compound; space group; case; method; remark; result
Ca2CoC; I-42d, No. 122; Ca-site Sr (Sr_Ca), 1 in 12; r²SCAN; -; "unit-cell edge length a 9.966 Å; lattice parameter c 3.588 Å; average distance from the dopant site to its 4 nearest neighbors 2.822 Å; volume change per atom 1.352 %"
In5Ga3PAs7; Pmm2, No. 25; Ga-site Si (Si_Ga) (next to 3 As and 1 P), 1 in 6; r²SCAN; -; "unit-cell edge length a 4.183 Å; b lattice parameter 8.418 Å; lattice parameter c 11.79 Å; average distance from the dopant site to its 4 nearest neighbors 2.404 Å; volume change per atom 0.111 %"
Mg3Y3PtCuAl; P3, No. 143; neutral Pt interstitial (Pt_i), 27-atom cell; r²SCAN+rVV10; -; near-Fermi-level density of states (DOS, window half-width ≈ 0.4 eV) 0.615 states/eV per atom
Hg8STe7; Fmm2, No. 42; Hg-site Al (Al_Hg) (site 2 of 4), 1 in 16; vdW-DF; -; computed electronic gap between occupied and empty levels 0.000 eV
Rb2MgHF3; Immm; (100) surface, 6.1 Å film; HISS+SOC; -; conduction band minimum below the vacuum level 0.7 eV
AgCo2NiF8; -; (010) slab, about 10 Å thick (on the ordered crystal's own axes), with H for the outermost F; GGA-PBEsol; -; "near-Fermi-level density of states (DOS, window half-width ≈ 0.2 eV) 0.580 states/eV per atom; spin polarization around the Fermi energy -74.72 %; max. atomic spin moment m_s 2.746 μB"
Cs4KLiFe2F12; R-3m; Pb substituting for Fe, 1 in 4; HSE; -; "computed electronic gap between occupied and empty levels 1.393 eV; net μ_spin per cell 16 μB; max. atomic spin moment m_s 4.240 μB"
Zn2Ge2SbAs3; C2; -; HSE; -; ΔH_f -0.2 eV/atom
TaNi4P2; P42/mnm, No. 136; neutral P vacancy (V_P), 28-atom cell, from the pure elements; GGA-PBEsol; -; defect formation energy 3.6 eV
LaCuW2O8; P-1; F substituting for O (site 7 of 8), 1 in 16; r²SCAN+rVV10; -; computed electronic gap between occupied and empty levels 0.681 eV
ZrIrGa2; Cmcm, No. 63; (001)-oriented surface, 12.8 Å film; HSE12s; doubtful; near-Fermi-level density of states (DOS, window half-width ≈ 0.2 eV) 0.213 states/eV per atom
La2Rh5B4; Fmmm; -; MS0; -; near-Fermi-level density of states (DOS, window half-width ≈ 0.4 eV) 0.304 states/eV per atom
trigonal BaSi2; -; neutral Ni at an interstitial site (Ni_i), 54-atom cell, Si-rich; GGA-PBEsol; -; defect formation energy 0.7 eV
CaLa2O2; I4/mmm, No. 139; (101)-oriented surface, 12.0 Å film; HSE; -; E_vac − E_F 2.0 eV
GeSi6; I41/amd, No. 141; -; r²SCAN+rVV10; -; "computed largest energy gap near the Fermi level 0.652 eV; computed electronic gap between occupied and empty levels 0.652 eV"
FePdNi3; P-1, No. 2; -; r²SCAN; -; ΔH_f 0.0 eV/atom
NiPt; P2/m, No. 10; neutral Pt vacancy (V_Pt) (site 2 of 3), 36-atom cell, Ni-rich; GGA-PBEsol; -; defect formation energy 1.7 eV
CdHg3Se2S2; Cmm2, No. 35; -; mBEEF; -; ΔH_f -0.3 eV/atom
TlHCl2; P21/m, No. 11; -; SCAN+rVV10; -; ΔH_f -0.9 eV/atom
Sc3RhCu2; -; (10-10) slab, about 8 Å thick ({211} on the underlying cubic axes); GGA-PBEsol; -; E_vac − E_F 3.5 eV
MgAgPdZn; Pmmm, No. 47; -; GGA-PBEsol; -; incompressibility 112 GPa
BiNiF6; R-3, No. 148; -; r²SCAN+rVV10; -; "near-Fermi-level density of states (DOS, window half-width ≈ 0.4 eV) 0.373 states/eV per atom; max. atomic spin moment m_s 1.570 μB"
Zr3NO; R-3, No. 148; -; HSE; -; near-Fermi-level density of states (DOS, window half-width ≈ 0.2 eV) 0.379 states/eV per atom
Ti2PtSi2; P4/mbm; (100) surface, 15.4 Å film; MGGAC; -; E_vac − E_F 4.1 eV
Sr3HfGe2O9; P-3m1, No. 164; O-site P (P_O) (next to 1 Ge and 1 Hf), 1 in 27; HSE; -; ΔE_sub 7.8 eV
CaMgGe; P31m, No. 157; neutral Mg vacancy (V_Mg), 27-atom cell; LDA; -; computed electronic gap between occupied and empty levels 0.000 eV
Zr5TaGe4; P4/m, No. 83; -; GGA-PBEsol; -; volume 18 Å^3/atom
AuCu7; Fm-3m; neutral Au vacancy, 32-atom cell; optB86b-vdW; -; near-Fermi-level density of states (DOS, window half-width ≈ 0.4 eV) 0.307 states/eV per atom
B2 NiMn; Pm-3m; -; AM05; -; "near-Fermi-level density of states (DOS, window half-width ≈ 0.4 eV) 0.788 states/eV per atom; spin polarization around the Fermi energy -41.31 %; max. atomic spin moment m_s 3.308 μB"
LaRuPdSi2; I-4m2, No. 119; La-site Y (Y_La), 1 in 9; GGA-PBEsol; -; near-Fermi-level density of states (DOS, window half-width ≈ 0.4 eV) 0.532 states/eV per atom
MgSnP2O8; C2/m, No. 12; Sn-site Bi (Bi_Sn), 1 in 4; LDA; -; "net μ_spin per cell 0.976 μB; max. atomic spin moment m_s 0.191 μB"
K2Rh2SeS3; Cm, No. 8; -; HSE; -; Θ_D (elastic) 346.9 K